Calculated properties

crystal  case  functional  remark  result
clean GaAs(110) surface under +3.0% in-plane strain  reaction AsH3(g) → AsH2* + H* (dissociative adsorption; AsH2 goes to the Ga atom and H to the As atom) at two bonded surface atoms (bare Ga and bare As), 1.44 nm² cell  r2SCAN+rVV10  -  Bader charge of the reacting Ga atom at the transition state 0.71 e; Bader charge of the reacting H atom at the transition state 0.01 e
fluorinated (010)-oriented beta-phase Ga2O3, fluorine areal density 11.6×10¹⁴ cm⁻²  ligand transfer F* + SiCl(CH3)3 → Cl* + SiF(CH3)3, which hands Cl to a top Ga atom (originally bonded to 3 F and 2 O), 1.37 nm² cell  r2SCAN+rVV10  the surface is metastable, as it has a lower form  Bader charge of the reacting Ga atom at the transition state 1.98 e; Bader charge of the reacting F atom at the transition state -0.81 e; Bader charge of the reacting Si atom at the transition state 2.90 e; Bader charge of the reacting Cl atom at the transition state -0.55 e
otherwise uncovered GaP(110)  reaction CH3* + H* → CH4(g) (recombinative desorption) at two top atoms that face each other across a trough (Ga-CH3 and P-H), 1.25 nm² cell  r2SCAN+rVV10  charges from the smooth valence density  Bader charge on the reacting Ga atom in the transition state 0.93 e; Bader charge on the reacting P atom in the transition state -0.74 e; Bader charge on the reacting H atom in the transition state 0.17 e; Bader charge on the reacting C atom in the transition state -0.48 e
otherwise unpassivated GaN(10-10) surface  reaction Al(CH3)2* + H* → AlCH3* + CH4(g) (elimination from an adsorbed fragment; the group's CH3 leaves with the other site's H) at two bonded surface atoms (Ga-H and N-Al(CH3)2), 1.32 nm² cell  r2SCAN+rVV10  the surface rearranged as it relaxed  Bader charge of the reacting Ga atom at the transition state 0.83 e; Bader charge of the reacting H atom at the transition state 0.05 e; Bader charge of the reacting Al atom at the transition state 2.45 e; Bader charge of the reacting C atom at the transition state -0.51 e